formula  symmetry  case  method  remark  result
TlFeBr4  Pnna  (001) surface, 10.1 Å film  SevenNet-0 (machine-learned potential)  not the ground state  surface energy 0.02 J/m²
rock-salt NbC  Fm-3m  P substitutional on C (PC), 1/27 substitution  r²SCAN+D3(BJ)-ATM  doubtful  substitution energy 1.39 eV
Rb₇Au₅O₂  Immm  neutral O vacancy (VO), 28-atom supercell, referenced to the pure elements  DFT (PBEsol)  doubtful: a label or description may not fit the structure that was computed  defect formation energy 3.34 eV
Sc₅ZrRh₆  Cmmm  (010) slab, 20.2 Å slab  r²SCAN+rVV10  -  surface energy 1.92 J/m²
YPt2Zn  P4/mmm  neutral Y vacancy, 32-atom cell, from the pure elements  optB88-vdW  doubtful: it includes the strain energy of another functional's geometry  defect formation energy 3.67 eV
InBi2Se4  R-3m  sheet, 2 layers  r²SCAN+D3(BJ)  -  work function 4.86 eV
La6GeSe5  C2/m  I substituting for Se (site 3 of 3), 1 in 15  SevenNet-0 (machine-learned potential)  -  substitution energy 1.68 eV
SrRhZnIn  R3m  neutral Rh-on-In antisite defect (RhIn), 32-atom supercell, referenced to the pure elements  SevenNet-l3i5 (machine-learned potential)  -  defect formation energy 0.68 eV